Calculated properties

According to r2SCAN+rVV10, Mn3 Rb2 Se4 (space group Ibam) has a vibrational free energy F_vib at T = 50 K of 23 meV/atom, a vibrational free energy F_vib at T = 100 K of 17 meV/atom, a vibrational free energy F_vib at T = 200 K of -9 meV/atom, a vibrational free energy F_vib at T = 298 K of -46 meV/atom, a vibrational free energy F_vib at T = 600 K of -203 meV/atom and a vibrational free energy F_vib at T = 1000 K of -471 meV/atom.